First-principles data

We ran SevenNet-l3i5 (machine-learned potential) on Li2PtGa [#216] (ε_biax = -3% in the (110) plane) and found that its total energy per atom referenced to zero strain is 13.04 meV atom⁻¹ and its mean biaxial stress (tension positive) is -5.439 GPa.